{"compound": "SiH₂N(CH₃)₂(ads) → SiHN(CH₃)₂(ads) + H(ads) on HfSi(210) (Si termination, b < c < a setting)", "method": "RPBE//rev-vdW-DF2", "activation barrier from the adsorbed reactant [eV]": 0.30}
{"compound": "elementary step CH₂CCH* + * → CHCCH* + H* on Ir(100)", "method": "r²SCAN+rVV10//rev-vdW-DF2", "remark": "the same calculation in rev-vdW-DF2 missed its lab check", "activation barrier from the adsorbed reactant [eV]": 1.21}